According to r²SCAN+rVV10, GeBi<sub>2</sub>Te<sub>4</sub> (R-3m) (+0.75% uniaxial strain along [1-100]) has a strain energy of 0.331 meV per atom and a σ (uniaxial, tension positive) of 0.440 GPa.

According to r²SCAN+SOC, A15 AuV<sub>3</sub> (Pm-3n) (+1.2% biaxial strain in the (001) plane) has a strain energy of 5.358 meV per atom and a mean in-plane stress σ<sub>∥</sub> (positive = tensile) of 4.952 GPa.

According to PBEsol, GaIn<sub>2</sub>N<sub>3</sub> (P-3m1) (+1.5% uniaxial strain along [0001]) has a strain energy of 2.697 meV per atom and a σ (uniaxial, tension positive) of 5.208 GPa.

According to PBEsol, SnCd<sub>4</sub>GeO<sub>8</sub> (C2/m) (+1% biaxial strain in the (010) plane) has a strain energy of 1.607 meV per atom and a mean in-plane stress σ<sub>∥</sub> (positive = tensile) of 1.945 GPa.

According to PBEsol, AgNaF<sub>6</sub> (R-3) (+1% uniaxial strain along [1-100]) has a strain energy of 0.040 meV per atom and a σ (uniaxial, tension positive) of 0.088 GPa.

According to LDA, rhombohedral graphite (C) (-2% uniaxial strain along [11-20]) has a strain energy of 12.22 meV per atom and a σ (uniaxial, tension positive) of -22.27 GPa.

At the spline MEAM (force field) level, body-centered cubic Mo (+0.5% uniaxial strain along [110]) shows a strain energy of 0.336 meV per atom and a σ (uniaxial, tension positive) of 1.363 GPa.

According to MACE-MPA-0 (machine-learned potential), GaInAs<sub>2</sub> (Cm) (-0.75% biaxial strain in the (001) plane) has a strain energy of 0.817 meV per atom and a mean in-plane stress σ<sub>∥</sub> (positive = tensile) of -0.654 GPa.

At the r²SCAN level, wurtz-stannite CdAg<sub>2</sub>SiS<sub>4</sub> (+1.6% biaxial strain in the (010) plane) shows a strain energy of 2.599 meV per atom and a mean in-plane stress σ<sub>∥</sub> (positive = tensile) of 1.181 GPa.

According to PET-OMAD-S (machine-learned potential), pyroxene-type GaBiO<sub>3</sub> (+2.4% uniaxial strain along [001], other dimensions held) has a strain energy of 2.390 meV per atom and a σ (uniaxial, tension positive) of 2.370 GPa.

According to MEAM (force field), Cu<sub>3</sub>Pt<sub>2</sub> (R-3m) (+2.4% biaxial strain in the (0001) plane) has a strain energy of 12.82 meV per atom and a mean in-plane stress σ<sub>∥</sub> (positive = tensile) of 5.957 GPa.

According to MACE-MPA-0 (machine-learned potential), InAlO<sub>2</sub> (I4mm) (-1% uniaxial strain along [110]) has a strain energy of 1.127 meV per atom and a σ (uniaxial, tension positive) of -2.341 GPa.

According to PBEsol, RbCsHOCl (P1) (-0.75% biaxial strain in the (001) plane) has a strain energy of 0.318 meV per atom and a mean in-plane stress σ<sub>∥</sub> (positive = tensile) of -0.263 GPa.

According to PBEsol+D3(BJ), CuGa2AsS2 (I-4m2) (-2% uniaxial strain along [100]) has a strain energy of 2.763 meV per atom and a σ (uniaxial, tension positive) of -2.225 GPa.

According to r²SCAN, GaInKNaF<sub>6</sub> (F-43m) (+1.5% shear strain between [001] and [110]) has a strain energy of 0.119 meV per atom and a τ of 0.182 GPa.

According to PBEsol, hexagonal perovskite Ta<sub>4</sub>Ba<sub>5</sub>O<sub>15</sub> (+1% biaxial strain in the (0001) plane) has a strain energy of 2.371 meV per atom and a mean in-plane stress σ<sub>∥</sub> (positive = tensile) of 2.662 GPa.